Simulation summary

r2SCAN run on near-interface Si vacancy, SiO₂ on relaxed (001) Si₀.₂₅Ge₀.₇₅, 1.0 Å into the Si0.25Ge0.75 from interface 1, at a site bonded to 1 Ge + 1 O + 2 Si (remark: one site in one model; includes a wider rearrangement of the stack; not converged with the cell's size; the same calculation in HSE06 missed its lab check) finished: (-1/-2) charge transition level above the VBM of Si₀.₂₅Ge₀.₇₅ = 0.42 eV